Calculated properties

At the r2SCAN+rVV10 shifted to the HSE06 gap level, CsZnI3 [Cmc21] shows a refractive index for 589 nm light polarised parallel to the a-axis of 2.06, a n_b(589 nm) of 1.98 and a refractive index along the c axis at 589 nm of 2.00.
According to r2SCAN shifted to the HSE06 gap, Li8TcO6 [R-3] has an ordinary index n_o at 589 nm (E ⊥ c) of 1.88 and a refractive index along the c axis at 589 nm of 1.92.